Simulation summary

monoclinic As2Se3, Er_As center, 4e Wyckoff site, 3 Se neighbours, mean distance 2.42 Å; r²SCAN+rVV10; shortest Er–Se bond length, q = +2: 2.79 Å; magnitude of the Er displacement from its lattice site for defect charge +2: 1.23 Å; shortest Er–Se bond length, q = 0: 2.75 Å; magnitude of the Er displacement from its lattice site for defect charge 0: 0.72 Å
I-covered InP(110) at a coverage of 5.4 I atoms/nm², starting from the clean surface, reaction 1/2 I2(g) → I(surface), 1.47 nm² surface cell; r²SCAN+rVV10 (remark: this method missed its lab check on metals; a rebuilt layer, which a real surface needn't reach); mean differential reaction energy over the range from zero to this coverage: -1.40 eV; mean reaction energy between 4.1 nm⁻² and this coverage: -1.10 eV
perovskite-type SrTiO3 in which calcium replaces 1 of the strontium atoms and zirconium replaces 1 of the titanium atoms in 8 formula units, single SQS, zero stress, space group P1, pseudocubic axes with a ≤ b ≤ c; LDA (remark: the same calculation in PBEsol on the r2SCAN+rVV10 structure missed its lab check); clamped-ion permittivity ε∞,a: 5.92; ε∞ (E ∥ b): 5.99; high-frequency dielectric constant along c: 5.87
C in place of Si at the coincidence heterointerface of tetragonal MoSi2(110) and TiN(001), interfacial solute density of one atom per 1.06 nm², 6:12 surface cells in coincidence at 1.7°, TiN side strained by 2.7% and -3.8%; r²SCAN (remark: not checked against measurements; an idealized interface, with no sites tried inside the TiN); energy change on moving the solute from a substitutional site in bulk MoSi2 to the most stable segregation site: -2.22 eV
substitutional vanadium at the Mo site with an adjacent H adatom in free-standing monolayer 2H-MoS2; dielectric-dependent range-separated hybrid r²SCAN (remark: a charge is only barely stable; such values missed their lab check); transition level ε(+/0) measured from the VBM: 0.14 eV; transition level ε(+/0) measured down from the CBM: 2.61 eV; ε(+1/0) − E_vac: -6.52 eV
(111)-oriented CoSi2 with a bare surface ending in the atomic planes Si, Co, Si, surface Si atom (bonded to 3 Co and 2 Si, and to N of the adsorbate; 0.1 Å above the adsorbate-free surface's top heavy atom; one of 3 alike) beside intact adsorbed HfCp(NMe2)3, θ = 0.91 nm⁻²; r²SCAN+rVV10 (remark: partly dissociated, with a bond stretched by over 18%); d_min(Si–Co): 2.26 Å; distance from Si to its farthest bonded Co neighbor: 2.28 Å; minimum bond distance r_min(Si–Si): 2.59 Å; maximum bond distance r_max(Si–Si): 2.60 Å; Si–N(ads) bond length: 1.87 Å
bare Ag(111) surface, ordered monolayer of the amine C12H27N (R-NH2 → RNH2*, R = dodecyl); BEEF-vdW on rev-vdW-DF2 geometries (remark: this kind of calculation missed its lab check; at one density or more, not every molecule is bonded to the surface); optimal packing density among 3.97, 4.63 and 5.56 (lowest energy per molecule): 5.56 molecules/nm²
bixbyite In2O3, Rh_In center, charge +2, spin 1, on the In site with 6 O at a mean 2.18 Å, about Ci symmetry, nucleus: O with 1 Rh at 1.87 Å and 3 In at 2.28 to 2.45 Å, 1.87 Å from the atom with the most spin, mean of 2 alike; PBEsol on HSE06 geometries; isotropic ¹⁷O hyperfine constant A_iso: -5.49 MHz; ¹⁷O dipolar hyperfine coupling T (A∥ = a_iso + 2T): 11.4 MHz; ¹⁷O NQCC: -2.52 MHz; Voronoi spin population of the atom: 0.295 electrons
rock salt AlN with C on 2.08% of the anion sites and O on 2.08% of the anion sites, Al48CN46O supercell, cell shape and volume relaxed to zero stress; r²SCAN (remark: the same calculation in r2SCAN+rVV10 missed its lab check); energy difference from the wurtzite phase, E − E_wurtzite: 338.1 meV per formula unit
monoclinic HfO2, Si_Hf–Si_Hf center, lowest formation energy configuration for each q; HSE06 (remark: not checked against measurements); relaxation volume at charge +1, Fermi level at the top of the valence band: -1.7 Å^3; relaxation volume for q = +1, EF at the CBM: -1.6 Å^3
interstitial-type O defect near the boundary of non-crystalline Al2O3 on non-crystalline InGa3Zn2O8, 5.8 Å deep into amorphous InGa3Zn2O8 (interface 1), Q = +2 bonded to 1 O, Q = -2 bonded to 1 Ga + 2 In + 1 Zn; r²SCAN (remark: one site in one model; the defect moves or rebonds away from this site; its depth differs with its charge; the same calculation in HSE06 missed its lab check); U_eff = E(q+1) + E(q−1) − 2E(q) at q = 0: 0.66 eV; U_eff = E(q+1) + E(q−1) − 2E(q) at q = -1: -0.61 eV
Ni(CH2CHCH2)2(ads) → Ni(CH2CHCH2)(CH2CHCH)(ads) + H(ads) on Al-terminated NiAl(100); harmonic transition-state theory on optB88-vdW//rev-vdW-DF2 (remark: the same calculation in rev-vdW-DF2 missed its lab check on barriers); 200 °C forward rate constant, log10(k/s⁻¹): 6.5; 300 °C forward rate constant, log10(k/s⁻¹): 7.7; 400 °C forward rate constant, log10(k/s⁻¹): 8.6; common logarithm of the rate constant of the back reaction in s⁻¹ per site, at 300 °C and unit coverages: -0.7; log10 γ at 300 °C, γ = reaction probability per gas-surface collision: 0.0
Si2H6* → SiH3SiH2* + H* step on an Rh(111) slab with 2.5 Me-amd per nm² already adsorbed, 1.57 nm² cell, Me-amd: N,N'-dimethylacetamidinate; r²SCAN+rVV10//rev-vdW-DF2 (remark: the same calculation in rev-vdW-DF2 missed its lab check on clean surfaces' barriers; the saddle has no imaginary mode on a rigid slab; the saddle is mainly another motion than the bond's breaking; the slab's lower magnetic state isn't used; further bonds break past the saddle); ETS − E(gas-phase reactant): -0.14 eV
HCOOH* dissociation into HCO* and OH* on Mo(110) with 1.7 preadsorbed (CH3)3CN per nm², surface cell area 1.75 nm²; optB88-vdW//rev-vdW-DF2 (remark: not checked against measurements); surface reaction energy ΔE, each adsorbate in its own cell: -1.50 eV
LiNbO3-type TaLiO3, Mn_Ta center, Δμi = 0 for all elements, relative to the elemental phases; HSE06 (remark: a hybrid suits this metal reservoir poorly; not checked against measurements); energy of formation for net charge -2 with the electron chemical potential at the VBM: 11.14 eV; energy of formation for net charge -3 with the electron chemical potential at the VBM: 14.67 eV
missing O atom with H added, near the boundary of amorphous La2O3 on amorphous SiO2, a-La2O3 side of interface 1, d = 1.8 Å; HSE06 (remark: one site in one model); spin-only total magnetic moment of the supercell, charge state 0: 1 Bohr magnetons; d(H–La), shortest bond of the H atom, q = 0: 2.453 Å; IAO partial charge on H (charge state 0): -0.34 e; peak single-atom spin from Hirshfeld population analysis, on La, in the 0 charge state: 0.17 Bohr magnetons
clean Ir(111) surface, Cl atom (in Cl4Mo; bonded to Mo, and to Ir of the surface; one of 3 alike) of the adsorbed product of the step MoCl5 → MoCl4* + Cl*, θ = 0.98 nm⁻²; r²SCAN ΔSCF on r²SCAN+rVV10 geometries (remark: not checked against measurements; the product may have lower forms); Cl 2p3/2 BE shift (after adding the work function of the surface without adsorbates, reference: Cl attached to H in HCl vapor): -3.49 eV; Cl 2p3/2 BE shift, initial-state part (adsorbate-free surface WF added, reference: Cl bonded to H in gas-phase HCl): 0.84 eV; Cl 2p3/2 BE shift due to final-state effects, referenced to Cl bound to H in HCl vapor (WF of the adsorbate-free surface added to the BE): -4.33 eV
amorphous indium gallium zinc oxide with an atomic ratio of In:Ga:Zn = 1:3:2, O atom (bonded to 1 In, 1 Ga and 1 Zn; 2.84 Å from the defect) at an O vacancy holding one H (charge -1; as H on metal; the missing O was bonded to 2 In, 1 Ga and 1 Zn; nearest metals Ga at 2.1 Å, In at 2.2 Å, Zn at 2.2 Å, In at 2.4 Å and Zn at 3.2 Å); r²SCAN (remark: such values missed their lab check; a learned potential made the glass; it may ionize in a larger cell; metals trap two of the electrons, and in HSE06 such forms are almost never as stable as charge +1); ¹⁷O quadrupolar coupling constant C_Q: 3.35 MHz; asymmetry parameter η of the electric field gradient tensor: 0.74
aqueous cleavage of the Al-O bond of [AlF2(H2O)3-OH2]⁺ by water, aqua ligand exchange, in pure water, 3 extra water molecules treated explicitly; ωB97M-V/C-PCM//B3LYP-D4 (remark: this method missed its lab check; the change with temperature is unreliable; ωB97M-V's barriers on metals are below measured ones); log10 of the per-bond transition state theory rate in s⁻¹ at 80 °C in pure H2O: 6.1
amorphous indium gallium zinc oxide with an atomic ratio of In:Ga:Zn = 10:1:1, O atom (bonded to 4 In; 3.59 Å from the defect) at an O vacancy (charge +2; the missing O was bonded to 2 In and 1 Ga; nearest metals Ga at 1.3 Å, In at 2.4 Å, In at 2.5 Å, Zn at 2.9 Å and In at 3.3 Å); LAK on r²SCAN geometries (remark: such values missed their lab check; a learned potential made the glass; includes a lasting rearrangement of the glass; the sign means little, as η is near 1); ¹⁷O quadrupolar coupling constant C_Q: -0.97 MHz
C2H6 adsorbed on the hydroxylated (010) surface of β-Ga2O3 bearing 5.8 terminal OH/nm² and 5.8 bridging OH/nm², undissociated, 0.73 molecules/nm²; RPBE-D3//r²SCAN+rVV10 (remark: not checked against measurements); binding energy to the surface (negative if bound): -0.33 eV
indium gallium oxide (amorphous, 2 In per 1 Ga), In atom (bonded to 6 O; 3.86 Å from the defect) at an O vacancy holding one H (charge -1; as H on metal; the missing O was bonded to 1 In and 2 Ga; nearest metals Ga at 1.8 Å, Ga at 2.0 Å, In at 2.4 Å, Ga at 2.8 Å and In at 3.1 Å); r²SCAN (remark: such values missed their lab check, which had only other elements; a learned potential made the glass; it may ionize in a larger cell; metals trap two of the electrons, and in HSE06 such forms are almost never as stable as charge +1); C_Q (e²qQ/h) of ¹¹⁵In: 170 MHz; asymmetry parameter η of the electric field gradient tensor: 0.87
indium zinc oxide (amorphous, 1 In per 5 Zn), O atom (neighbours Zn at 1.92 Å (which has 4 O), Zn at 2.01 Å (4 O), Zn at 2.07 Å (4 O), Zn at 2.12 Å (5 O)), pristine, quenched model 6, 1 eV broadening, energies calibrated against the measured ZnO peak; LAK with a full core hole on r²SCAN geometries (remark: not checked against measurements; a learned potential made the glass); X-ray absorption cross-section σ at O K-edge peak 1 of 3: 1.23 Mb; O K-edge XANES peak height (absolute cross section, 2nd of 3 peaks): 0.59 Mb; σ_peak (O K-edge XAS, peak 3 of 3): 0.45 Mb
gas-phase ligand exchange SiH(N(CH3)2)3 + Si2H6 ⟶ SiH2(N(CH3)2)2 + CH3N(CH3)SiH2SiH3; r²SCAN-D4//ωB97X-D3(BJ) (remark: not checked against measurements); ΔH‡ (298 K, singlet path, vs. separated reactants): 90.5 kJ/mol